We ran r2SCAN with HSE06 band edges on a F dopant on an O site (FO) in monoclinic lithium titanium oxide (Li2Ti6O13) (C2/m) (site 4i at 0.16 0 0.9) (remark: further charges may be stable) and found that its emission width at 300 K (hole capture at charge 0) is 0.64 eV.
We ran r2SCAN with HSE06 band edges on a Nb dopant on a W site (NbW) in monoclinic strontium tungsten oxide (Sr3W2O9) (C2/c) (remark: further charges may be stable) and found that its emission width at 300 K (electron capture at charge 0) is 0.74 eV.